[rVV10] CaPb2O2Cl2 (C2/m), sheet, 1 layer: conduction band minimum below the vacuum level = 3.25 eV
[r2SCAN] BiF2Cl, (001) film, about 14 Å thick (on the ordered crystal's own axes), with Br for the outermost F: conduction band minimum below the vacuum level = 4.50 eV